{"compound": "Fe5Ga2Ge", "space_group": "I4/mmm", "method": "TASK", "density of states within about 0.2 eV of the Fermi energy [states/eV per atom]": 0.742, "spin polarization around the Fermi energy [%]": -62.99, "maximum site-projected spin moment [μB]": 2.730}
{"compound": "Mg2Pb2P3As", "space_group": "C2", "method": "MN15-L", "harmonic mean of the directional hole effective masses [m0]": 0.245}
{"compound": "Ti2SiMoC4", "space_group": "P3m1, trigonal", "method": "TPSS", "density of states within about 0.4 eV of the Fermi energy [states/eV per atom]": 0.389}
{"compound": "Sb2STe2", "space_group": "P2/m, monoclinic", "method": "DFT-LDA", "remark": "doubtful: the gap is so narrow that the bands may be crossed or inverted", "calculated Eg^dir [eV]": 0.261}
{"compound": "V3Ru2", "space_group": "C2/m, monoclinic", "method": "HSE", "volume per atom [A^3/atom]": 13.0}
{"compound": "CrFe3", "space_group": "Pmmn, orthorhombic", "method": "GGA-PBEsol", "Debye temperature ΘD from the average sound velocity [K]": 670.1}
{"compound": "Mo2WN", "space_group": "P6_3/mmc, hexagonal", "method": "PET-OMat-S (machine-learned potential)", "volume per atom [A^3/atom]": 13.3}
{"compound": "NiCu4", "space_group": "P4_2/m, tetragonal", "method": "EAM (force field)", "volume per atom [A^3/atom]": 11.7}
{"compound": "Ca2Co3Cd", "space_group": "R-3m, rhombohedral", "system": "FM configuration", "method": "DFT-LDA", "density of states within about 0.2 eV of the Fermi energy [states/eV per atom]": 0.872, "spin polarization around the Fermi energy [%]": -51.87, "maximum site-projected spin moment [μB]": 1.301}
{"compound": "ordered ScMn2Si0.5Ge0.5C", "space_group": "Amm2, orthorhombic", "method": "PET-OMat-S (machine-learned potential)", "bulk modulus B0 [GPa]": 144}
{"compound": "HfSeBr2", "space_group": "R3m", "method": "MACE-MPA-0 (machine-learned potential)", "volume per atom [A^3/atom]": 31.6}
{"compound": "RbKNaP", "space_group": "P6_3mc, hexagonal", "method": "GGA-PBEsol", "extinction coefficient at 193 nm": 0.678}
{"compound": "Mg4PdHg2", "space_group": "R-3m, rhombohedral", "method": "MACE-MPA-0 (machine-learned potential)", "ΔEf [eV atom⁻¹]": -0.33}
{"compound": "Pd2Ge3Si", "space_group": "Aem2", "method": "PET-OMat-S (machine-learned potential)", "GH [GPa]": 24.80, "VRH Young's modulus [GPa]": 69.11, "polycrystalline Poisson's ratio ν (Hill average)": 0.393, "longitudinal wave speed cL in a polycrystal [km s⁻¹]": 4.397, "transverse wave speed cT in a polycrystalline solid [km s⁻¹]": 1.843, "Debye temperature ΘD from the average sound velocity [K]": 239.5}
{"compound": "t-hafnia", "system": "[110] axis strained uniaxially by +0.8%", "method": "HSE", "remark": "doubtful", "harmonic mean of the directional hole effective masses [m0]": 1.557}
{"compound": "B6PBi3Sb2", "space_group": "P3m1, trigonal", "method": "PET-OMat-S (machine-learned potential)", "ΔEf [eV atom⁻¹]": 0.60}